Calculated properties

Compound; Space group; Case; Theory; Result
cubic MgPt; Pm-3m, cubic; -; DFT-r2SCAN; "density 11.81 g/cm³; cohesive energy 4.58 eV/atom; states at Fermi level 0.452 per eV per atom"
tetragonal SrBi2; P4/mmm, tetragonal; NSP calculation; r2SCAN+rVV10; "density 7.46 g/cm³; cohesive energy 2.99 eV/atom; states at Fermi level 0.438 per eV per atom"
Y9Co8Ga2Al5; Pm; -; DFT-r2SCAN; "largest atomic moment 1.41 μB; magnetisation 0.00 T; size of the spin polarisation at Fermi level 11 %"
orthorhombic Ta3O7Br; Cmcm, orthorhombic; -; DD-r2SCANH with spin-orbit coupling; excess of the least direct gap over the band gap by DD-r2SCANH 0.06 eV
rhombohedral MoO3 (molybdic oxide); R3c, rhombohedral; (11-20) facet; r2SCAN+U; surface energy 0.60 J/m2
rhombohedral Y2W3O12 (yttrium tungstate); R-3c, rhombohedral; copper interstitial defect; the study of a defect (r2SCAN, against HSE06's band edges); mid-gap cost of interstitial Cu from its element 0.98 eV
rhombohedral Lu6Os6Ga16Si; R3m, rhombohedral; helium interstitial defect; DFT-r2SCAN; "binding energy of one added He atom -0.52 eV; volume that one added He atom takes up 5.0 Å³; change of the cell's net moment with one He atom added 0.00 μB"
monoclinic Li2NiO3; C2/m, monoclinic; element: O, u: Ni 4; r2SCAN+U with 4 eV on Ni; energy of a vacancy of O in a face 0.09 eV
tetragonal SrFeO4 (strontium ferrate(VI)); I41/a, tetragonal; -; DFT-r2SCAN; calculated band gap 1.54 eV
monoclinic Li2Ca6Mg3ZrS12; C2, monoclinic; -; r2SCAN+rVV10; formation energy -1.96 eV/atom
tetragonal Cs2ZnGeTe4; I-42m, tetragonal; -; r2SCAN+rVV10; "density 5.22 g/cm³; cohesive energy 2.90 eV/atom"
Rb2ZnBe2Te4; Ibam; -; r2SCAN+rVV10; calculated band gap 2.28 eV